First-principles data

Calculations on a neutral Cu interstitial in RuBr3 in P63/mcm (24-atom cell) with rev-vdW-DF2 yield a density of states N(E) averaged over approximately E_F ± 0.4 eV of 0.653 states/eV per atom. With DD-RSH-CAM, we obtain for Ni substituting for N in SiN2 in Pa-3 (1 in 32) a calculated HOMO-LUMO gap of 3.835 eV, a net spin magnetic moment per cell of 1 μB and a maximum site-projected spin moment of 0.799 μB. When BaZrO3 (cubic, Pm-3m) is measured, the formation enthalpy is -1769 kJ/mol (298 K). With r2SCAN, we obtain for BZO in No. 140 a formation energy from the elements of -3.65 eV per atom. Calculations on RbLiGeF6 (11-20) in No. 149 (d_slab = 10.4 Å) with SevenNet-l3i5 (machine-learned potential) yield a γ_surf of 0.58 J/m². Calculations on a sheet of Hf2Ti2VSe10 with PBEsol yield a lattice parameter a of 3.534 Å, a b of 30.49 Å and a thickness excluding van der Waals radii of 3.229 Å. Calculations on a 2D slab of zirconium tin selenide ZrSnSe4 in No. 36 (thickness of 3 layers) with HSE06+D3(BJ) yield an E_vac − E_VBM of 5.18 eV. With PBEsol, we obtain for a Cr substitutional on W in intermetallic W4Mo5 in No. 139 (1/12 substitution) a density of states N(E) averaged over approximately E_F ± 0.4 eV of 0.615 states/eV per atom. With r2SCAN, we obtain for ordered Hf1.5Zr0.5Ni2Au in No. 38 a density of states N(E) averaged over approximately E_F ± 0.4 eV of 0.595 states/eV per atom and a Hf2Ni2Au–Zr2Ni2Au mixing energy (P4/mbm endmembers as reference) of 1.258 meV atom⁻¹.